Calculated properties

CdMgSTe(11$\bar{2}$0) surface in #156, d$_{slab}$ = 6.5 Å by PET-MAD-S 1.6 (machine-learned potential) => γ$_{surf}$ 0.35 J m⁻²
ZrWC$_2$, (11$\bar{2}$0)-oriented slab, film thickness ~9 Å, plane indexed on the ordered lattice by LDA => DOS within ~0.2 eV of E$_F$ 0.549 states/eV per atom
fluorite-type NiSi$_2$(111) surface, d$_{slab}$ = 12.4 Å by RPBE (remark: doubtful: it includes the strain energy of another functional's geometry) => γ$_{surf}$ 0.94 J m⁻²
ordered In$_{0.75}$Ga$_{0.25}$P(11$\bar{2}$0) surface in #160, d$_{slab}$ = 8.2 Å by GGA-PBEsol => average nearest-neighbor distance 2.453 Å, slab thickness between the outermost nuclei 6.792 Å, smallest interatomic separation 2.320 Å
umangite (Cu$_3$Se$_2$) by GGA-PBE => DOS within ~0.2 eV of E$_F$ 0.817 states/eV per atom
tetragonal InTe in I4/mcm, (100) surface, 4.3 Å film by LDA (remark: doubtful: it includes the strain energy of another functional's geometry) => γ$_{surf}$ 0.30 J m⁻²
ordered W$_{0.25}$Mo$_{0.75}$S$_2$ in #187, point defect Re$_{Mo}$ (site 2 of 2), sublattice concentration 1/12 by LDA (remark: doubtful) => total spin magnetic moment of the cell 0.479 Bohr magnetons, largest single-site spin moment (m$_{max}$) 0.138 Bohr magnetons
VO2 in Pnma, (010) surface, 3.8 Å film by GGA-PBEsol => work function Φ 4.92 eV; vs observed: VO2 (P21/c): work function = 4.81 eV
Li2AuP in P63/mmc by GGA-PBE => bulk modulus K 61 GPa
SiC, sheet by HSE06 => electron affinity χ 2.18 eV
GaAl$_3$B$_2$N$_6$ in #8 by GGA-PBE => unit cell dimension a 11.08 Å, b 2.926 Å, c-axis lattice parameter 7.536 Å, density ρ 3.539 g/cm^3, average nearest-neighbor distance 1.698 Å, lattice parameter β (conventional cell) 100.1 degrees
CoNiPd$_2$Si$_8$ in #47 by GGA-PBEsol => atomic volume 14.2 Å³ per atom
Ga$_2$AlP$_3$(11$\bar{2}$0) surface in #156, d$_{slab}$ = 3.9 Å by GGA-PBE => electron affinity χ 3.73 eV
InAlSbBi in #160 by SevenNet-0 (machine-learned potential) => lowest optical phonon frequency at Γ (imaginary shown as negative) 37.45 cm^-1
GeBi$_2$Te$_4$ in #166, 2D form, 1-layer-thick film by r2SCAN+rVV10 => electron effective mass 0.12 m_0
ordered CdSe$_{0.25}$Te$_{0.75}$ in #156, point defect Bi$_{Te}$ (site 1 of 3), sublattice concentration 1/12 by PET-OMat-S+D3(BJ) (machine-learned potential) => ΔE$_{sub}$ 1.74 eV
C40 VSi2 in P6422, (0001) surface, 4.2 Å film by GGA-PBEsol => work function Φ 4.23 eV; vs observed: VSi2 (P6222): work function = 3.2 eV (298 K)
LiMg2Ag in Fm-3m, (110) surface, 11.8 Å film by WC => work function Φ 3.90 eV
ordered TiSi$_{0.5}$Ge$_{0.5}$(010) surface in #12, d$_{slab}$ = 3.7 Å by LDA => work function Φ 3.78 eV
CuNi3 in Pm-3m by GGA-PBEsol => magnetization M 0.36 Bohr magnetons per atom
FeNiAs$_4$ in #166 by GGA-PBEsol => DOS within ~0.4 eV of E$_F$ 0.579 states/eV per atom
CsCNS in Pnma, (100) surface, 8.2 Å film by TPSS => calculated direct band gap 4.444 eV
NiTi$_2$(111) surface in #225, d$_{slab}$ = 10.1 Å by GGA-PBE => DOS within ~0.2 eV of E$_F$ 1.793 states/eV per atom
Ni$_6$Al$_5$In$_4$ in #146 by LDA (remark: doubtful: it includes the strain energy of another functional's geometry) => E$_f$ -0.38 eV per atom